DFT results

With GGA-PBEsol, we obtain for tetragonal HfRh$_6$Ga in P4/mmm a mean atomic volume of 14.2 Å³/atom. With HSE06 hybrid DFT, we obtain for Y4SnPTe2 in Imma (C2/m order with 62% unlike pairs) (remark: doubtful: it includes the strain energy of another functional's geometry) a formation energy from the elements of -1.44 eV/atom. Calculations on CdSn2Se3 in Immm with PET-OMat-S (machine-learned potential) (remark: without LO-TO splitting) yield a highest phonon wavenumber at q = 0 (without LO–TO splitting) of 134 cm⁻¹. Calculations on orthorhombic PbMgSn$_2$S$_4$ in Cmmm with r2SCAN meta-GGA yield a formation energy from the elements of -0.74 eV/atom. With DFT-LDA, we obtain for BaSrSc4O8 in P1 (remark: doubtful: it includes the strain energy of another functional's geometry) a formation energy from the elements of -3.58 eV/atom. Calculations on Mg2ZnO3 in I4/mmm (+1% biaxial strain in the (100) plane) with GGA-PBEsol yield an electron effective mass of 0.28 m_0. With MS0, we obtain for Sr2IrRhZn4 in Amm2 (+1.12% shear strain between [001] and [100]) a theoretical energy gap of 0.00 eV. Calculations on Zr8Ru3Zn in P4/mmm with MACE-MPA-0 (machine-learned potential) yield a wavenumber of the lowest-lying optical phonon at the Brillouin zone centre (negative if imaginary) of 37.02 cm⁻¹. Calculations on tetragonal Sr$_3$Mg$_4$Y in P4/mmm with WC yield a stiffness matrix element C33 of 38.15 GPa, a stiffness matrix element C44 of 24.24 GPa, a polycrystalline Poisson's ratio ν (Hill average) of 0.243, a longitudinal wave velocity of the polycrystalline aggregate of 4.079 km s⁻¹, a transverse elastic wave velocity in the polycrystal of 2.377 km s⁻¹ and a Debye temperature from elastic constants of 245.6 K. With PBEsol+SOC, we obtain for trigonal WMo$_2$VSe$_8$ in P3m1 a magnetic moment per atom of 0.07 μB/atom. With GGA-PBEsol, we obtain for orthorhombic GaVO$_4$ in Pnc2 a formation energy from the elements of -2.14 eV/atom. Calculations on cubic Mg$_6$SnO$_8$ in Fm$\bar{3}$m (+0.75% isotropic strain within the (001) plane) with rigid-ion Morse (force field) yield an E$_{strain}$ of 0.811 meV atom⁻¹ and a mean in-plane normal stress in the tension-positive convention of 1.600 GPa. Calculations on cubic ordered Hf$_{0.25}$Zr$_{0.75}$CoPdIn in P$\bar{4}$3m with HSE06 hybrid DFT yield a magnetic moment per atom of 0.47 μB/atom. With r2SCAN meta-GGA, we obtain for tetragonal Ru$_4$CuGa$_5$ in P4/mmm a density of electronic states g(E) within roughly 0.2 eV on either side of the Fermi level of 0.575 states/eV per atom. Calculations on triclinic PdPtSe$_2$O$_6$ in P$\bar{1}$ (uniaxial strain ε = -2% along [001]) with rSCAN yield an electron effective mass of 1.54 m_0. With TM, we obtain for Hf2AlN in R3m (remark: doubtful: it includes the strain energy of another functional's geometry) a formation energy from the elements of -1.14 eV/atom. Calculations on monoclinic TaMo$_2$Se$_6$ in Cm (-1.6% isotropic strain within the (001) plane) with rev-vdW-DF2 yield a mean atomic volume of 20.3 Å³/atom. With PBEsol+D3(BJ), we obtain for monoclinic C$_8$H$_{12}$ in C2/c a theoretical energy gap of 5.75 eV. With r²SCAN+rVV10, we obtain for TiSnTe4 in Cmc21, #36 (at the lattice parameters of HfSnTe4) a theoretical E$_g$^dir of 0.343 eV. Calculations on orthorhombic HfZr$_2$PtAu$_2$Al$_3$ in Amm2 (-4.5% isotropic strain within the (001) plane) with GGA-PBEsol yield a density of electronic states g(E) within roughly 0.2 eV on either side of the Fermi level of 0.368 states/eV per atom, an E$_{strain}$ of 62.05 meV atom⁻¹ and a mean in-plane normal stress in the tension-positive convention of -12.65 GPa. With HSE06 hybrid DFT, we obtain for AuCoO2 in P63/mmc (-0.75% uniaxial strain along [0001]) a theoretical energy gap of 1.41 eV. Calculations on monoclinic C$_2$N$_4$O$_4$Se$_3$ in C2/c with PBE0 yield a theoretical energy gap of 2.74 eV. Calculations on orthorhombic TaVAu$_4$Ni$_2$ in C222 with PET-OMat-S (machine-learned potential) (remark: without LO-TO splitting) yield a highest phonon wavenumber at q = 0 (without LO–TO splitting) of 202 cm⁻¹. With GGA-PBEsol, we obtain for cubic LiMgPtPb in F$\bar{4}$3m a density of electronic states g(E) within roughly 0.2 eV on either side of the Fermi level of 0.265 states/eV per atom, an average Fermi velocity of 9.633 10⁵ m/s, a Hill shear modulus of 30.87 GPa, a Young's modulus E in the Hill approximation of 82.21 GPa, a stiffness matrix element C11 of 99.62 GPa and a stiffness matrix element C12 of 72.28 GPa.